Compound  Case  Theory  Bader effective charge of ruthenium in the ground state [e]  Bader charge on core-ionised Ru, counting the hole's positive charge [e]
Ru(0001)-(2×2) with 0.25 ML of O in hcp sites  surface Ru atom (bonded to 9 Ru; 1.2 Å below the surface's top heavy atom; one of 4 alike)  r2SCAN on r2SCAN+rVV10 geometries  0.00  -0.28
bare (110) face of RuAl  surface Ru atom (bonded to 8 Al and 6 Ru; 2.1 Å below the surface's top heavy atom; one of 8 alike)  r2SCAN on r2SCAN+rVV10 geometries  -1.96  -1.77